DFT results

Formula; Symmetry; Theory; Remark; Largest atomic moment [μB]; Magnetisation [T]; Size of the spin polarisation at Fermi level [%]
CeFe2H6; Cmmm, orthorhombic; r2SCAN meta-GGA; the magnetic order is undecided; 2.03; 0.87; 22